Formula & Space group & System & Functional & Result \\
\hline
triclinic Tl$_{3}$MnFeTe$_{4}$ & P1, #1 & - & DFT (r2SCAN) & volume 34.9 Å3/atom \\
OsNiBaO$_6$ & P312 & - & r2SCAN+U & computed electronic band gap 0.55 eV \\
InSrLiP2 & I-4m2, No. 119 & - & hybrid DFT (HSE06) & computed E$_g$^dir 1.47 eV; density ρ 4.13 g/cm^3; E$_{hull}$ (compound itself excluded from the hull) 93 meV per atom \\
RbLi3S2 & P-3m1 & - & r2SCAN+rVV10 & magnetic moment per atom 0.00 Bohr magnetons per atom \\
rhombohedral MnNiLa$_2$O$_6$ & R$\bar{3}$ & - & DFT (PBE) & density ρ 6.87 g/cm^3; E$_{hull}$ (compound itself excluded from the hull) 3 meV per atom; cohesive energy E$_c$ 6.03 eV per atom \\
Ag$_2$AsS$_2$ & C2/m & - & r2SCAN+rVV10 & magnetic moment per atom 0.00 Bohr magnetons per atom \\
Pb2BeO3 & R32 & - & r2SCAN+rVV10 & energy per unit area required to peel a layer from the bulk 14.2 meV Å⁻² \\
La2MnAl & Fm-3m & - & DFT (r2SCAN) & max. atomic moment 4.50 Bohr magnetons; J$_s$ 0.00 T; unsigned degree of spin polarisation at E$_F$ 0.0 %; ferromagnetic stabilization energy relative to the lowest competing magnetic order -9.7 meV per magnetic atom \\
Cs3Pb3BiSb2 & P3m1 & - & hybrid DFT (HSE06) & computed electronic band gap 0.59 eV \\
SrCo5Si3 & Cmcm & no spin & DFT (r2SCAN) & ΔE$_f$ -0.21 eV per atom \\
Co$_3$CrTa$_2$Sb$_3$ & Imm2 & - & DFT (PBE) & volume 17.5 Å3/atom \\
CsNaNi2F6 & Amm2 & transition: Néel & r2SCAN+rVV10 fit to orders, Monte Carlo & T_N from exchange constants fitted to spin-configuration energies 281 K \\